First-principles data

4H-carborundum in P6₃mc, vacancy on the Si sublattice (VSi), most stable geometry for each charge state; hybrid DFT (HSE06) (remark: not checked against measurements); shift of the defect formation energy on -1.5% hydrostatic volume change, q = -1, Fermi level pinned at the valence band maximum 46 meV; shift of the defect formation energy on +1.5% hydrostatic volume change, q = -1, Fermi level pinned at the valence band maximum -59 meV; E_form(ε_biax = -2%) − E_form(ε_biax = 0), (001) plane, q = -1, EF = EV -26 meV; E_form(ε_biax = +2%) − E_form(ε_biax = 0), (001) plane, q = -1, EF = EV -292 meV; formation enthalpy change of the defect in charge state -1 with uniaxial loading along [100] to -1% strain, preferred orientation, Fermi energy at the valence-band edge -50 meV; formation enthalpy change of the defect in charge state -1 with uniaxial loading along [100] to +1% strain, preferred orientation, Fermi energy at the valence-band edge -70 meV
elemental silicon-I, substitutional Cr (CrSi), most stable geometry for each charge state; hybrid DFT (HSE06); shift of the defect formation energy on -1.5% hydrostatic volume change, q = -1, Fermi level pinned at the valence band maximum 39 meV; shift of the defect formation energy on +1.5% hydrostatic volume change, q = -1, Fermi level pinned at the valence band maximum -43 meV; formation energy shift for q = -1 at EF = EV under -2% in-plane biaxial strain on (001), energetically preferred orientation -182 meV; formation energy shift for q = -1 at EF = EV under +2% in-plane biaxial strain on (001), energetically preferred orientation -346 meV; formation enthalpy change of the defect in charge state -1 with uniaxial loading along [110] to -1% strain, preferred orientation, Fermi energy at the valence-band edge -93 meV; formation enthalpy change of the defect in charge state -1 with uniaxial loading along [110] to +1% strain, preferred orientation, Fermi energy at the valence-band edge -128 meV
wurtzite AlN in P63mc, Os on Al's site, in its lowest form at each charge; hybrid DFT (HSE06) (remark: not checked against measurements); shift of the defect formation energy on -1.5% hydrostatic volume change, q = -1, Fermi level pinned at the valence band maximum 120 meV; shift of the defect formation energy on +1.5% hydrostatic volume change, q = -1, Fermi level pinned at the valence band maximum -119 meV; E_form(ε_biax = -2%) − E_form(ε_biax = 0), (001) plane, q = -1, EF = EV 673 meV; E_form(ε_biax = +2%) − E_form(ε_biax = 0), (001) plane, q = -1, EF = EV -694 meV; formation enthalpy change of the defect in charge state -1 with uniaxial loading along [100] to -1% strain, preferred orientation, Fermi energy at the valence-band edge 122 meV; formation enthalpy change of the defect in charge state -1 with uniaxial loading along [100] to +1% strain, preferred orientation, Fermi energy at the valence-band edge -131 meV
monoclinic hafnium(IV) oxide in P2₁/c, complex of the N interstitial and Hf-site Si (Nᵢ–Si_Hf), most stable geometry for each charge state; hybrid DFT (HSE06) (remark: not checked against measurements); shift of the defect formation energy on -1.5% hydrostatic volume change, q = +1, Fermi level pinned at the valence band maximum 102 meV; shift of the defect formation energy on +1.5% hydrostatic volume change, q = +1, Fermi level pinned at the valence band maximum -100 meV; E_form(ε_biax = -2%) − E_form(ε_biax = 0), (001) plane, q = +1, EF = EV -166 meV; formation energy relative to the unstrained crystal at -1% strain under [100] uniaxial stress, charge +1, Fermi energy at the valence band edge 58 meV; formation energy relative to the unstrained crystal at +1% strain under [100] uniaxial stress, charge +1, Fermi energy at the valence band edge -56 meV